Calculated properties

| compound | symmetry | case | experiment | functional | remark | result |
|---|---|---|---|---|---|---|
| monoclinic TlNi$_3$O$_6$ (010) surface | C2/m | 4.2-Å-thick slab | - | DFT-r2SCAN | - | mean density of states in a window of roughly ±0.2 eV centred on E$_F$ 0.820 states/eV per atom |
| monoclinic MgPbSn$_4$Se$_6$ | P2/m | neutral selenium monovacancy (site 3 of 4), 24-site supercell, all Δμ = 0 relative to the elemental phases | - | rSCAN | doubtful: it includes the strain energy of another functional's geometry | E$_f$ 2.3 eV |
| triclinic Ti$_{13}$Co$_2$ | P$\bar{1}$ | neutral titanium monovacancy (site 2 of 7), supercell size: 30 atoms | - | r2SCAN+rVV10 | - | mean density of states in a window of roughly ±0.4 eV centred on E$_F$ 1.232 states/eV per atom |
| monoclinic Mg$_6$Pt$_5$Ag (001) surface | P2/m | 20.5-Å-thick slab | - | DFT-PBEsol | - | vacuum work function 4.3 eV |
| orthorhombic HgNO$_3$I | Pnma | neutral copper interstitial defect, supercell size: 48 atoms | - | vdW-DF2 | - | calculated maximum gap around the Fermi energy 1.018 eV; calculated gap between the highest occupied and lowest unoccupied levels 0.135 eV |
| Rh2Cu5 | C2/c | (100) surface, 11.4 Å film | - | HSEsol | doubtful: it includes the strain energy of another functional's geometry | surface energy 1.8 J/m^2 |
| hexagonal Zn$_3$STe$_2$ | P6$_3$mc | - | - | DFT-HSE06 | - | calculated maximum gap around the Fermi energy 1.335 eV; calculated gap between the highest occupied and lowest unoccupied levels 1.335 eV |
| rhombohedral TaS$_2$ (tantalum disulphide) | R$\bar{3}$m | lead at the tantalum position, 1/8 substitution | - | rVV10 | - | mean density of states in a window of roughly ±0.4 eV centred on E$_F$ 0.470 states/eV per atom |
| hexagonal Hf$_3$Zr$_2$Ge$_3$ | P6$_3$/mcm | tantalum at the zirconium position, 1/8 substitution | - | DFT-HSE06 | - | substitutional energy 0.5 eV |
| orthorhombic Fe$_3$Al$_2$B$_2$ (100) surface | Cmmm | 4.3-Å-thick slab | - | DFT-PBEsol | - | mean distance to the closest neighbouring atom 2.082 Å; geometric slab thickness excluding atomic radii 2.976 Å; min. internuclear distance 1.741 Å |
| monoclinic LaTiO$_3$ (lanthanum titanium trioxide) | C2/m | (001) face, 11.7-Å-thick slab | bulk LaTiO3 (phase not stated): band gap 0.2 eV (Mott insulating phase, approximate) | PBEsol+DMFT | - | calculated VBM–CBM gap 0.0 eV |
| monoclinic CrAuSe$_4$ | P2/m | - | - | mBEEF | - | maximum site-projected spin moment 3.130 Bohr magnetons |
| monoclinic NiAuZn$_3$ (010) surface | P2$_1$/m | 7.3-Å-thick slab | - | DFT-PBEsol | - | mean density of states in a window of roughly ±0.2 eV centred on E$_F$ 0.385 states/eV per atom |
| tetragonal Cd$_4$S$_3$Se | P$\bar{4}$m2 | neutral selenium monovacancy, supercell size: 32 atoms | - | GW (G0W0 from r2SCAN) | - | calculated maximum gap around the Fermi energy 2.110 eV; calculated gap between the highest occupied and lowest unoccupied levels 2.110 eV |
| Hf4ZnN2 | P21/m | neutral Hf-on-Zn antisite, 28-atom cell | - | DFT-r2SCAN | - | mean outward NN displacement Δr around the defect 0.053 Å; largest host-atom relaxation distance 0.132 Å |
| tetragonal LaScP (100) surface | I4/mmm | 8.3-Å-thick slab | - | DFT-PBEsol | - | surface energy 1.1 J/m^2 |